Calculated properties

Formula & Symmetry & Theory & Volume [Å³/atom] \\
\hline
monoclinic WV3SeTe7 & Pm & optB88-vdW & 25.6 \\